Simulation summary

* NbMoSi2C4 (P3m1), Ta substituting for Mo, 1 in 4: DFT-LDA average DOS within approximately ±0.4 eV of the Fermi level 0.424 states/eV per atom
* hafnium titanium chromium nitride Hf2TiCrN4 (I-4m2): N12 average DOS within approximately ±0.4 eV of the Fermi level 0.489 states/eV per atom, DOS spin polarization near E_F 15.09 %, maximum spin magnetic moment on a single atom 2.388 μB
* In2Se (P63/mmc), neutral In vacancy, 24-atom cell: HSE12s average DOS within approximately ±0.4 eV of the Fermi level 0.188 states/eV per atom
* B2 PdAl (Pm-3m), Hg-for-Al substitution, substitution level 1/16: AM05 average DOS within approximately ±0.4 eV of the Fermi level 0.329 states/eV per atom
* intermetallic FeCoSn2 (P4/mmm): WC average DOS within approximately ±0.4 eV of the Fermi level 0.801 states/eV per atom, DOS spin polarization near E_F -6.40 %, maximum spin magnetic moment on a single atom 1.117 μB, magnetocrystalline anisotropy energy (MAE, easy axis positive) 0.020 meV/atom, MAE per unit volume (positive for easy-axis anisotropy) 0.220 MJ/m³, μ_orb of the most magnetic element 0.052 μB
* intermetallic LaYZnAl (F-43m), neutral Al antisite on the Y site, periodic cell with 32 atoms: DFT-LDA average DOS within approximately ±0.4 eV of the Fermi level 0.737 states/eV per atom
* MgLaPt2Al2 (P-3m1), Cd substituting for Mg, 1 in 6: vdW-DF-C09 average DOS within approximately ±0.4 eV of the Fermi level 0.559 states/eV per atom
* lanthanum nickel antimonide La4Ni3Sb8 (P-4m2), neutral La vacancy (13-fold site), periodic cell with 30 atoms: GGA-PBEsol average DOS within approximately ±0.4 eV of the Fermi level 0.612 states/eV per atom
* intermetallic Sr2MgAg3Bi4 (C222): mBEEF average DOS within approximately ±0.4 eV of the Fermi level 0.152 states/eV per atom
* Al8C3N4 (R-3m), B substituting for C (6-fold site), 11.1% B: GGA-PBEsol average DOS within approximately ±0.4 eV of the Fermi level 0.074 states/eV per atom
* intermetallic UPd5Al2 (I4/mmm): r²SCAN average DOS within approximately ±0.4 eV of the Fermi level 0.505 states/eV per atom, DOS spin polarization near E_F 55.42 %, maximum spin magnetic moment on a single atom 2.249 μB
* Zr4C3O (Cmmm): r²SCAN+rVV10 average DOS within approximately ±0.4 eV of the Fermi level 0.242 states/eV per atom
* tantalum tungsten molybdenum selenide TaW2MoSe8 (Cm), Te-for-Se substitution (site 8 of 8), 12.5% Te substitution: OFR2 average DOS within approximately ±0.4 eV of the Fermi level 0.267 states/eV per atom
* Hf3Ge2 (P4/mbm): r²SCAN+SOC average DOS within approximately ±0.4 eV of the Fermi level 0.606 states/eV per atom
* titanium tantalum oxide TiTaO4 (Cmm2), Sn-for-Ti substitution (site 2 of 3), substitution level 1/6: GGA-PBEsol average DOS within approximately ±0.4 eV of the Fermi level 0.411 states/eV per atom, DOS spin polarization near E_F 29.11 %, total spin magnetic moment of the cell 3.326 μB, maximum spin magnetic moment on a single atom 0.573 μB
* ordered In0.25Ga0.25Al0.5Sb (P-42m): SOGGA11 average DOS within approximately ±0.4 eV of the Fermi level 0.408 states/eV per atom